[PBEsol with the coupling to phonons] trigonal titanium niobium lead carbide Ti₃NbPb₂C₂ in #156: Sommerfeld coefficient γ = 19.94 mJ/(mol K²)
[PBEsol with the coupling to phonons] CaLaHg4 in P6/mmm: Sommerfeld coefficient γ = 12.12 mJ/(mol K²)
[PBEsol with the coupling to phonons] trigonal actinium thorium bismuth antimonide AcTh₂BiSb₂ in #164: Sommerfeld coefficient γ = 10.88 mJ/(mol K²)
[PBEsol with the coupling to phonons] hexagonal Tc-Os compound Tc₂Os in #194: Sommerfeld coefficient γ = 9.95 mJ/(mol K²)